Computed values

At the r2SCAN+rVV10 level, the palmierite-type Ba3Nb2O8 (10-11) surface (remark: about 1.4 eV more on a face of like energy) shows a semilocal ionisation potential IP = E_vac − EV of 5.02 eV and an electron affinity Eea calculated with a semilocal XC functional of -0.21 eV.

At the r2SCAN+rVV10 level, the Ba4Be3SiO6N2 (100) surface [C2/m] shows a semilocal ionisation potential IP = E_vac − EV of 1.33 eV and an electron affinity Eea calculated with a semilocal XC functional of -1.71 eV.

According to r²SCAN, the CsYTa2O7 (100) surface [Pmc21] has a semilocal ionisation potential IP = E_vac − EV of 4.49 eV and an electron affinity Eea calculated with a semilocal XC functional of 0.70 eV.

According to r²SCAN, the InBrF2 (100) surface [C2221] has a semilocal ionisation potential IP = E_vac − EV of 8.36 eV and an electron affinity Eea calculated with a semilocal XC functional of 6.25 eV.

According to r2SCAN+rVV10, the KInS2 (110) surface [I4/mcm] (against: water) (remark: about 2.7 eV more on a face of like energy) has a semilocal ionisation potential IP = E_vac − EV of 3.83 eV and an electron affinity Eea calculated with a semilocal XC functional of 1.01 eV.

At the r2SCAN+rVV10 level, the RbNa2In(PO4)2 (01-11) surface [P-3] (remark: about 1.2 eV more on a face of like energy; a learned potential puts a cut that couldn't be used 0.08 J/m² lower) shows a semilocal ionisation potential IP = E_vac − EV of 5.70 eV and an electron affinity Eea calculated with a semilocal XC functional of 1.13 eV.

According to r²SCAN, the (21-2) surface of CuSc5Hf2Ta8O32 [P2] has a semilocal ionisation potential IP = E_vac − EV of 4.79 eV and an electron affinity Eea calculated with a semilocal XC functional of 3.23 eV.

At the r2SCAN+rVV10 level, the PbGeTeO6 (0001) surface [P312] shows a semilocal ionisation potential IP = E_vac − EV of 5.48 eV and an electron affinity Eea calculated with a semilocal XC functional of 2.83 eV.

At the r²SCAN level, a (110)-oriented surface of yttrium hafnate (Y2Hf2O7) [Ama2] (against: InP) shows a semilocal ionisation potential IP = E_vac − EV of 6.68 eV and an electron affinity Eea calculated with a semilocal XC functional of 2.17 eV.

According to r2SCAN+rVV10, a (0001)-oriented surface of cadmium hydroxide fluoride (Cd(OH)F) [P-3m1] has a semilocal ionisation potential IP = E_vac − EV of 8.25 eV and an electron affinity Eea calculated with a semilocal XC functional of 5.58 eV.

According to r2SCAN+rVV10, the (116) surface of RbCuBeTe2 [I-4m2] (remark: a learned potential puts a cut that couldn't be used 0.06 J/m² lower; the crystal distorts in a learned potential) has a semilocal ionisation potential IP = E_vac − EV of 3.91 eV and an electron affinity Eea calculated with a semilocal XC functional of 2.29 eV.

At the r2SCAN+rVV10 level, the BaMoS4 (001) surface [I41/a] shows a semilocal ionisation potential IP = E_vac − EV of 5.89 eV and an electron affinity Eea calculated with a semilocal XC functional of 4.71 eV.